Simulation summary

Task: estimate the optB88-vdW//rev-vdW-DF2 result for the reaction Ru(dmbd)(CO)* → Ru(dmbd)* + CO* on Ru(0001) (dmbd: 2,3-dimethylbutadiene) (remark: this method puts whole depositions too far uphill).
Answer: ΔE_rxn (species adsorbed separately) -0.13 eV

Task: estimate the rev-vdW-DF2//r²SCAN+rVV10 result for the etch step *MoOCl + *Cl → MoOCl2(g) (the Mo is an adatom, and takes Cl from the terrace) on Mo(110) whose terrace holds 3.6 Cl atoms per nm² (A = 1.12 nm² per surface cell) (remark: not checked against measurements; the open-shell product is less sure).
Answer: ΔE to the separated products 5.54 eV and energy cost of releasing the gaseous product from its lowest adsorbed form found 5.14 eV